First-principles data

CoAlB (space group P4/nmm, No. 129) was studied in PET-OMat-S (machine-learned potential) (remark: without LO-TO splitting), where its ω$_{max}$(Γ) equals 572 cm^-1.
Within PBEsol, ZnPdSc$_2$ (space group Immm, No. 71) is found to have an average DOS within approximately ±0.4 eV of the Fermi level of 0.737 states/eV per atom.
Within AM05, BaSrTi2O6 (space group Fm-3m) is found to have a V/N of 12.3 Å3/atom.
TiGeO$_4$ (space group I$\bar{4}$m2, No. 119) (under biaxial strain of -2.4% in the (110) plane) was studied in HSE06 (remark: without LO-TO splitting), where its ω$_{max}$(Γ) equals 787 cm^-1.